formula	symmetry	case	functional	remark	result
4H-SiC	P63mc	B on C's site next to Cl on C's site, 4H polytype, charge +1, spin 1/2, on the hexagonal site of C and the quasi-cubic site of C, about Cs symmetry, nucleus: Si with 4 C at 1.88 to 1.91 Å and 1 Si at 2.62 Å, 2.62 Å from the atom with the most spin, mean of 2 alike	r²SCAN on HSE06 geometries	-	net spin on the atom (in its Voronoi cell) 0.052 electrons
monoclinic ZrO2	P21/c	Mn on Zr's site, charge +1, spin 2, about C1 symmetry, nucleus: Zr with 7 O at 2.04 to 2.28 Å, 3.14 Å from the atom with the most spin	DD-PBE0 on HSE06 geometries	-	net spin on the atom (in its Voronoi cell) 0.001 electrons
CH2C(C)CH2* on Al/Cu-terminated η2-CuAl(001), Miller indices in the b < c < a setting	-	-	RPBE//rev-vdW-DF2	the same calculation in rev-vdW-DF2 missed its lab check	formation energy (against CH4(g) and H2(g)) 5.50 eV
Si2N2O	Cmc21	Mn on Si's site, charge -2, spin 5/2, about C1 symmetry, nucleus: Mn with 1 O at 1.92 Å and 3 N at 1.99 to 2.02 Å, part of the defect and with the most spin	DD-PBE0 on HSE06 geometries	-	net spin on the atom (in its Voronoi cell) 4.565 electrons
clean AlN(10-10) surface	-	surface Al atom (bonded to 3 N, and to Co of the adsorbate; 0.1 Å above the adsorbate-free surface's top heavy atom) beside reacted dicobalt hexacarbonyl tert-butylacetylene (rearranged), at a coverage of 0.59/nm²	r²SCAN on r²SCAN+rVV10 geometries	other products may be lower	Bader charge of Al (ground state) 2.33 e; Bader charge of Al (with the core hole, counting its charge) 2.20 e
F-43m InSb host with tin incorporated at 3.12% of the antimony lattice positions (4.5×10²⁰ cm⁻³)	-	periodic doping, neutral charge state, lattice vectors held at pristine r2SCAN+rVV10 values, SOC off	HSE06 on r²SCAN geometries	not checked against measurements	Fermi level below the valence band edge (undoped host with as many holes in jellium) 0.205 eV
reaction Ir(MeCp)(cod)* → Ir(cyclo[CCH2CH2CHCHCH2CH2CH])(MeCp)* + H* on Ir(111) precovered with 3.7 NH per nm²	-	1.61 nm² cell, cod: 1,5-cyclooctadiene	harmonic transition-state theory on RPBE//rev-vdW-DF2	the layer has a lower arrangement that the search missed; the search may have missed a lower arrangement of the layer; any barrier to entering the layer is left out; may be too fast, as any rise to the separated fragments isn't counted	log10 of the reaction probability per collision from the gas (300 °C, if the layer doesn't block it) -22.0
intermediate species in the vapor-phase ligand exchange of B(CH2CH3)2(CH3) with Zn(C2H5)2 producing B(CH2CH3)3 and Zn(C2H5)(CH3)	-	2S+1 = 1, both reactant-side and product-side bonds present	ωB97X-D3(BJ)	-	Zn-C distance (bond that the reaction forms) 2.23 Å; Zn-C Mayer bond order (bond that the reaction forms) 0.33
amorphous In-Ga-Zn oxide (In:Ga:Zn = 2:1:2)	-	mean spectrum of 56 random O atoms, defect-free, 1 eV broadening, energy scale calibrated to ZnO's measured peak	LAK with a full core hole on r²SCAN geometries	such values missed their lab check; a learned potential made the glass	onset of the O K-edge absorption (where the cross-section reaches 0.25 Mb) 531.74 eV; centroid of the O K-edge absorption (over 528 to 548 eV) 538.46 eV; peak energy of the O K-edge absorption (the only peak) 534.4 eV
am-In2O3	-	In atom (neighbours O at 2.08, 2.17, 2.17 and 2.34 Å; H at 1.76 Å; nearest metal In at 2.99 Å; 1.76 Å from the defect) at an O vacancy with one H 2.1 Å away (charge -1; as H on metal; the missing O was bonded to 3 In; the metals nearest to the vacant site are In at 1.6 Å, In at 1.8 Å, In at 2.1 Å, In at 3.6 Å and In at 3.8 Å)	r²SCAN ΔSCF	not checked against measurements; a learned potential made the glass; it may ionize in a larger cell; metals trap two of the electrons, and in HSE06 such forms are almost never as stable as charge +1; without the cell's charged background, about 0.2 eV higher per unit of positive charge	core-level In 3d binding-energy shift (relative to its element's mean in the defect-free film) -0.03 eV
GaAl3P4	P-43m	substitutional Sc impurity at the Al site, alloy with an ordered atomic arrangement	DD-RSH-CAM	-	only stable charge 0.00 e
corundum (Al2O3)	-	substitutional As impurity at the O site, net spin moment: 1 μB for charge 0, 0 μB for charge -1	HISS	-	mass-weighted displacement ΔQ between the charge states (0/-1) 1.33 amu^½ Å; largest displacement of an atom between the charge states (0/-1) 0.12 Å
single-atom Al adsorbate on the Rh(100) facet	-	-	RPBE//rev-vdW-DF2	the same calculation in rev-vdW-DF2 missed its lab check	formation energy (against Al(s)) -1.43 eV
HfSSe (S-Hf-Se from the bottom) on ZrS2 bilayer with both layers on AbC sites	-	site letters run upward, cations lowercase and anions uppercase, layers constrained to equal in-plane lattice constants	optB86b-vdW	not checked against measurements	valence band maximum relative to the vacuum above -5.853 eV; conduction band minimum relative to the vacuum above -5.423 eV
Cu	Fm-3m	random distribution of Zn on the Cu sublattice, mean over directions with stationary atoms, 12.0 defects for every 100 sites of the host lattice	LDA + Kubo-Greenwood on PBEsol geometries	-	residual resistivity 1.9 μΩ cm; residual resistivity per defect concentration 0.16 μΩ cm per % of sites
Ni2Si	Pnma	P_i migration, in its equilibrium configuration P kicks out a host Si atom and occupies its site	PBEsol on rescaled r²SCAN geometries	not checked against measurements; the lowest interstitial has a host atom off its site, which may take a high barrier to reach; in the undisturbed crystal it would dissolve less, bind to vacancies more strongly and perhaps move faster; the small cell strains the saddle, raising its energy; reaching this path from the most stable site may cost more	migration barrier for diffusion in three dimensions (without zero-point energy) 1.08 eV; migration barrier for diffusion in three dimensions (with zero-point energy from r2SCAN) 1.06 eV